Relaxed structures from a DFT study of Sb2Te3 (R-3m); tetradymite structure, in tension along [2-1-10]

They can include metastable forms, forms that only their symmetry keeps from distorting, and reference structures, such as a clean host or a free molecule. Many lattices were held, and may come from another functional.

The crystal (Sb2Te3), relaxed in r2SCAN+rVV10 with its tensile strain held at 1% and its other strains free:
{"group": "C2/m", "cell": {"a": 7.415, "b": 4.335, "c": 10.576, "beta": 103.17}, "sites": [["Sb", "4i", 0.1026, 0.5, 0.8084], ["Te", "2a", 0, 0, 0], ["Te", "4i", 0.2148, 0, 0.644]]}

The crystal (Sb2Te3), relaxed in r2SCAN+rVV10 with its tensile strain held at 2.5% and its other strains free:
{"group": "C2/m", "cell": {"a": 7.388, "b": 4.399, "c": 10.484, "beta": 102.65}, "sites": [["Sb", "4i", 0.1023, 0.5, 0.308], ["Te", "2c", 0, 0, 0.5], ["Te", "4i", 0.2151, 0, 0.1435]]}

The crystal (Sb2Te3), relaxed in r2SCAN+rVV10 with its tensile strain held at 5% and its other strains free:
{"group": "C2/m", "cell": {"a": 7.341, "b": 4.506, "c": 10.323, "beta": 101.82}, "sites": [["Sb", "4i", 0.102, 0.5, 0.8071], ["Te", "2a", 0, 0, 0], ["Te", "4i", 0.2154, 0, 0.6423]]}

The crystal (Sb2Te3), relaxed in r2SCAN+rVV10 with its tensile strain held at 7.5% and its other strains free:
{"group": "C2/m", "cell": {"a": 7.292, "b": 4.614, "c": 10.162, "beta": 100.98}, "sites": [["Sb", "4i", 0.1021, 0.5, 0.3061], ["Te", "2c", 0, 0, 0.5], ["Te", "4i", 0.2157, 0, 0.141]]}

The crystal (Sb2Te3), relaxed in r2SCAN+rVV10 with its tensile strain held at 10% and its other strains free:
{"group": "C2/m", "cell": {"a": 7.238, "b": 4.721, "c": 10.001, "beta": 100.02}, "sites": [["Sb", "4i", 0.1031, 0.5, 0.8049], ["Te", "2a", 0, 0, 0], ["Te", "4i", 0.2169, 0, 0.6396]]}

The crystal (Sb2Te3), relaxed in r2SCAN+rVV10 with its tensile strain held at 12.5% and its other strains free:
{"group": "C2/m", "cell": {"a": 7.157, "b": 4.828, "c": 9.793, "beta": 98.6}, "sites": [["Sb", "4i", 0.1038, 0.5, 0.8028], ["Te", "2a", 0, 0, 0], ["Te", "4i", 0.2186, 0, 0.6369]]}

The crystal (Sb2Te3), relaxed in r2SCAN+rVV10 with its tensile strain held at 15% and its other strains free:
{"group": "C2/m", "cell": {"a": 7.056, "b": 4.935, "c": 9.557, "beta": 96.91}, "sites": [["Sb", "4i", 0.1038, 0.5, 0.8004], ["Te", "2a", 0, 0, 0], ["Te", "4i", 0.2199, 0, 0.6334]]}

The crystal (Sb2Te3), relaxed in r2SCAN+rVV10 with its tensile strain held at 17.5% and its other strains free:
{"group": "C2/m", "cell": {"a": 6.967, "b": 5.043, "c": 9.384, "beta": 95.51}, "sites": [["Sb", "4i", 0.1041, 0.5, 0.7985], ["Te", "2a", 0, 0, 0], ["Te", "4i", 0.2201, 0, 0.6313]]}

The crystal (Sb2Te3), relaxed in r2SCAN+rVV10 with its tensile strain held at 13.75% and its other strains free:
{"group": "C2/m", "cell": {"a": 7.103, "b": 4.882, "c": 9.669, "beta": 97.71}, "sites": [["Sb", "4i", 0.1038, 0.5, 0.3015], ["Te", "2c", 0, 0, 0.5], ["Te", "4i", 0.2193, 0, 0.1349]]}

The crystal (Sb2Te3), relaxed in r2SCAN+rVV10 with its tensile strain held at 20% and its other strains free:
{"group": "C2/m", "cell": {"a": 6.92, "b": 5.15, "c": 9.241, "beta": 94.65}, "sites": [["Sb", "4i", 0.1044, 0.5, 0.7969], ["Te", "2a", 0, 0, 0], ["Te", "4i", 0.2197, 0, 0.6305]]}

The crystal (Sb2Te3), relaxed in r2SCAN+rVV10 with its tensile strain held at 22.5% and its other strains free:
{"group": "C2/m", "cell": {"a": 6.891, "b": 5.257, "c": 9.099, "beta": 94.03}, "sites": [["Sb", "4i", 0.1045, 0.5, 0.7954], ["Te", "2a", 0, 0, 0], ["Te", "4i", 0.2188, 0, 0.6303]]}

The crystal (Sb2Te3), relaxed in r2SCAN+rVV10 with its tensile strain held at 27.5% and its other strains free:
{"group": "C2/m", "cell": {"a": 6.902, "b": 5.472, "c": 8.634, "beta": 92.8}, "sites": [["Sb", "4i", 0.1042, 0.5, 0.7921], ["Te", "2a", 0, 0, 0], ["Te", "4i", 0.216, 0, 0.6326]]}

The crystal (Sb2Te3), relaxed in r2SCAN+rVV10 with its tensile strain held at 26.25% and its other strains free:
{"group": "C2/m", "cell": {"a": 6.893, "b": 5.418, "c": 8.784, "beta": 93.21}, "sites": [["Sb", "4i", 0.1044, 0.5, 0.293], ["Te", "2c", 0, 0, 0.5], ["Te", "4i", 0.2169, 0, 0.1313]]}

The crystal (Sb2Te3), relaxed in r2SCAN+rVV10 with its tensile strain held at 25.62% and its other strains free:
{"group": "C2/m", "cell": {"a": 6.89, "b": 5.391, "c": 8.855, "beta": 93.4}, "sites": [["Sb", "4i", 0.1045, 0.5, 0.2935], ["Te", "2c", 0, 0, 0.5], ["Te", "4i", 0.2174, 0, 0.1309]]}

The crystal (Sb2Te3), relaxed in r2SCAN+rVV10 with its tensile strain held at 25% and its other strains free:
{"group": "C2/m", "cell": {"a": 6.889, "b": 5.365, "c": 8.906, "beta": 93.52}, "sites": [["Sb", "4i", 0.1046, 0.5, 0.294], ["Te", "2c", 0, 0, 0.5], ["Te", "4i", 0.2176, 0, 0.1309]]}

The crystal (Sb2Te3), relaxed in r2SCAN+rVV10 with its tensile strain held at 24.18% and its other strains free:
{"group": "C2/m", "cell": {"a": 6.891, "b": 5.329, "c": 8.972, "beta": 93.74}, "sites": [["Sb", "4i", 0.1049, 0.5, 0.2942], ["Te", "2c", 0, 0, 0.5], ["Te", "4i", 0.218, 0, 0.1305]]}

The crystal (Sb2Te3), relaxed in rev-vdW-DF2 with its tensile strain held at 1% and its other strains free:
{"group": "C2/m", "cell": {"a": 7.468, "b": 4.366, "c": 10.439, "beta": 103.44}, "sites": [["Sb", "4i", 0.1016, 0.5, 0.8051], ["Te", "2a", 0, 0, 0], ["Te", "4i", 0.2123, 0, 0.6371]]}

The crystal (Sb2Te3), relaxed in rev-vdW-DF2 with its tensile strain held at 2.5% and its other strains free:
{"group": "C2/m", "cell": {"a": 7.441, "b": 4.431, "c": 10.342, "beta": 102.95}, "sites": [["Sb", "4i", 0.1014, 0.5, 0.8045], ["Te", "2a", 0, 0, 0], ["Te", "4i", 0.2127, 0, 0.6365]]}

The crystal (Sb2Te3), relaxed in rev-vdW-DF2 with its tensile strain held at 5% and its other strains free:
{"group": "C2/m", "cell": {"a": 7.395, "b": 4.539, "c": 10.195, "beta": 102.15}, "sites": [["Sb", "4i", 0.1012, 0.5, 0.3039], ["Te", "2c", 0, 0, 0.5], ["Te", "4i", 0.2129, 0, 0.1358]]}

The crystal (Sb2Te3), relaxed in rev-vdW-DF2 with its tensile strain held at 7.5% and its other strains free:
{"group": "C2/m", "cell": {"a": 7.343, "b": 4.647, "c": 10.04, "beta": 101.29}, "sites": [["Sb", "4i", 0.1012, 0.5, 0.8029], ["Te", "2a", 0, 0, 0], ["Te", "4i", 0.213, 0, 0.6347]]}

The crystal (Sb2Te3), relaxed in rev-vdW-DF2 with its tensile strain held at 10% and its other strains free:
{"group": "C2/m", "cell": {"a": 7.283, "b": 4.755, "c": 9.872, "beta": 100.3}, "sites": [["Sb", "4i", 0.1015, 0.5, 0.8017], ["Te", "2a", 0, 0, 0], ["Te", "4i", 0.2134, 0, 0.6332]]}

The crystal (Sb2Te3), relaxed in rev-vdW-DF2 with its tensile strain held at 12.5% and its other strains free:
{"group": "C2/m", "cell": {"a": 7.208, "b": 4.863, "c": 9.664, "beta": 98.91}, "sites": [["Sb", "4i", 0.1016, 0.5, 0.8002], ["Te", "2a", 0, 0, 0], ["Te", "4i", 0.2149, 0, 0.6311]]}

The crystal (Sb2Te3), relaxed in rev-vdW-DF2 with its tensile strain held at 15% and its other strains free:
{"group": "C2/m", "cell": {"a": 7.11, "b": 4.971, "c": 9.449, "beta": 97.24}, "sites": [["Sb", "4i", 0.1017, 0.5, 0.7987], ["Te", "2a", 0, 0, 0], ["Te", "4i", 0.2162, 0, 0.6286]]}

The crystal (Sb2Te3), relaxed in rev-vdW-DF2 with its tensile strain held at 17.5% and its other strains free:
{"group": "C2/m", "cell": {"a": 7.03, "b": 5.079, "c": 9.273, "beta": 95.84}, "sites": [["Sb", "4i", 0.1016, 0.5, 0.7972], ["Te", "2a", 0, 0, 0], ["Te", "4i", 0.2166, 0, 0.6271]]}

The crystal (Sb2Te3), relaxed in rev-vdW-DF2 with its tensile strain held at 20% and its other strains free:
{"group": "C2/m", "cell": {"a": 7.004, "b": 5.187, "c": 9.093, "beta": 95.03}, "sites": [["Sb", "4i", 0.1014, 0.5, 0.7963], ["Te", "2a", 0, 0, 0], ["Te", "4i", 0.2163, 0, 0.6264]]}

The crystal (Sb2Te3), relaxed in rev-vdW-DF2 with its tensile strain held at 25% and its other strains free:
{"group": "C2/m", "cell": {"a": 7.01, "b": 5.404, "c": 8.666, "beta": 94.11}, "sites": [["Sb", "4i", 0.1009, 0.5, 0.7945], ["Te", "2a", 0, 0, 0], ["Te", "4i", 0.2146, 0, 0.6268]]}

The crystal (Sb2Te3), relaxed in rev-vdW-DF2 with its tensile strain held at 22.5% and its other strains free:
{"group": "C2/m", "cell": {"a": 7.001, "b": 5.295, "c": 8.905, "beta": 94.59}, "sites": [["Sb", "4i", 0.1016, 0.5, 0.7953], ["Te", "2a", 0, 0, 0], ["Te", "4i", 0.2156, 0, 0.6265]]}

The crystal (Sb2Te3), relaxed in rev-vdW-DF2 with its tensile strain held at 23.75% and its other strains free:
{"group": "C2/m", "cell": {"a": 7.01, "b": 5.349, "c": 8.785, "beta": 94.42}, "sites": [["Sb", "4i", 0.1017, 0.5, 0.2946], ["Te", "2c", 0, 0, 0.5], ["Te", "4i", 0.2151, 0, 0.1266]]}
